- ordered Sc0.5In0.5N [I4_1/amd, tetragonal], under an applied pressure of 10 GPa: PET-MAD-S 1.6 (machine-learned potential) mean lattice thermal conductivity at 300 K 22.18 W/(m K), lattice thermal conductivity across the c axis at 300 K 22.75 W/(m K), lattice thermal conductivity along the c axis at 300 K 21.05 W/(m K), mean lattice thermal conductivity at 300 K with a single isotope of each element 22.21 W/(m K)
- Cu2ScAlO4 [R-3m], 2 + 2 superlattice: r2SCAN mean lattice thermal conductivity at 300 K 15.77 W/(m K), lattice thermal conductivity across the c axis at 300 K 13.05 W/(m K), lattice thermal conductivity along the c axis at 300 K 21.21 W/(m K), mean lattice thermal conductivity at 300 K with a single isotope of each element 15.94 W/(m K)